Computed values

Q: What does rVV10 give for Sc2Ge2Se2S3 in #156 (+1% biaxial strain parallel to (0001))?
A: The calculated energy gap is 0.92 eV.

Task: estimate the PBEsol result for a sheet of PdTa2Se5.
Answer: unit-cell parameter a 3.477 Å, unit-cell parameter b 15.70 Å, average nearest-neighbor distance ⟨dNN⟩ 2.535 Å and vertical distance between the top and bottom atoms 4.780 Å